Computed values

CuFe<sub>2</sub>S<sub>3</sub> (Pnma, No. 62), As atom occupying a S lattice site (next to 2 Cu and 2 Fe), on 1 of 12 sublattice sites
functional: MS1
remark: doubtful: the run may have ended in a false, metastable or unconverged electronic or spin state
density of states within about 0.4 eV of the Fermi level: 0.636 states/eV per atom

DyAl<sub>3</sub>C<sub>3</sub> (P6<sub>3</sub>/mmc, No. 194)
functional: r²SCAN
density of states within about 0.4 eV of the Fermi level: 0.401 states/eV per atom
spin polarisation near the Fermi level: -91.90 %
largest spin moment on one atom: 4.794 μB

bcc tantalum metal, Cu substitutional, on 1 of 32 sublattice sites
functional: GGA-PBEsol
remark: doubtful
density of states within about 0.4 eV of the Fermi level: 1.220 states/eV per atom

C15 TaV<sub>2</sub>
functional: r²SCAN
density of states within about 0.4 eV of the Fermi level: 1.395 states/eV per atom

Heusler LiRhGa<sub>2</sub>, neutral vacant Rh site, 64-atom simulation cell
functional: GGA-PBEsol
density of states within about 0.4 eV of the Fermi level: 0.353 states/eV per atom

BaSrFe<sub>2</sub>Rh<sub>2</sub>P<sub>4</sub> (C222, No. 21)
functional: MS1
density of states within about 0.4 eV of the Fermi level: 0.374 states/eV per atom

La<sub>4</sub>SnAsS<sub>2</sub> (P2/m, No. 10), P atom occupying an As lattice site, on 1 of 4 sublattice sites
functional: GGA-PBEsol
density of states within about 0.4 eV of the Fermi level: 0.402 states/eV per atom

Sc<sub>2</sub>IrCu (P4/mmm, No. 123)
functional: GGA-PBEsol
density of states within about 0.4 eV of the Fermi level: 0.600 states/eV per atom

BaRhIrSn<sub>2</sub> (I-4m2, No. 119), Sr atom occupying a Ba lattice site, on 1 of 5 sublattice sites
functional: r²SCAN+D3(BJ)-ATM
density of states within about 0.4 eV of the Fermi level: 0.406 states/eV per atom

YNi4Sn6 (I-42m)
functional: GGA-PBEsol
density of states within about 0.4 eV of the Fermi level: 0.547 states/eV per atom

CaTi<sub>2</sub>IrO<sub>8</sub> (Cmmm, No. 65)
functional: GGA-PBEsol
density of states within about 0.4 eV of the Fermi level: 0.417 states/eV per atom

BaZnIn<sub>3</sub> (I4mm, No. 107), Al atom occupying a Zn lattice site, on 1 of 5 sublattice sites
functional: r²SCAN
density of states within about 0.4 eV of the Fermi level: 0.323 states/eV per atom

Al<sub>5</sub>N<sub>4</sub>As (Cm, No. 8)
functional: mBEEF
density of states within about 0.4 eV of the Fermi level: 0.094 states/eV per atom

Ti<sub>2</sub>TaGe (P4/mmm, No. 123), Pb atom occupying a Ge lattice site, on 1 of 8 sublattice sites
functional: HSE03
density of states within about 0.4 eV of the Fermi level: 0.629 states/eV per atom

PdSn<sub>6</sub>Bi<sub>2</sub> (P31m, No. 157)
functional: GGA-PBEsol
density of states within about 0.4 eV of the Fermi level: 0.450 states/eV per atom

TiMo<sub>3</sub>Te<sub>8</sub> (Pmm2, No. 25), Bi atom occupying a Te lattice site (site 3 of 4), on 1 of 16 sublattice sites
functional: r²SCAN
density of states within about 0.4 eV of the Fermi level: 0.387 states/eV per atom